Computed values

Task: estimate the r2SCAN result for V4Au in Fmmm.
Answer: ρ_calc 9.399 g/cm³, mean nearest-neighbour (NN) spacing 2.529 Å, cell parameter a 3.175 Å, cell length b 4.288 Å, cell length c 20.80 Å and average V-site bond length (14 nearest neighbors) 2.799 Å

Q: What does r2SCAN give for ZrAuPb in Pnma?
A: The ρ_calc is 12.51 g/cm³, the mean nearest-neighbour (NN) spacing is 2.880 Å, the cell parameter a is 6.622 Å, the cell length b is 4.750 Å, the cell length c is 8.365 Å and the average Pb-site bond length (10 nearest neighbors) is 3.084 Å.

Q: What does LDA give for orthorhombic In4HgTe3 in Fmmm, no. 69?
A: The density of states within about 0.4 eV of the Fermi energy is 0.543 states/eV per atom.

Q: What does SCAN+rVV10 give for orthorhombic Ge2Si11C in Imm2, no. 44 (at 12 GPa)?
A: The density of states within about 0.4 eV of the Fermi energy is 0.051 states/eV per atom.